Simulation summary

Task: estimate the r2SCAN meta-GGA result for a Ni substitutional on Rh (NiRh) (site 2 of 2) in tetragonal Rh<sub>3</sub>In (I4/mmm) (Ni doping level: 16.7%).
Answer: a 3.921 Å, cell parameter along the c axis 7.688 Å, average of the 12 shortest interatomic distances from the doping site 2.748 Å and atomic volume change ΔΩ/Ω<sub>0</sub> -1.939 %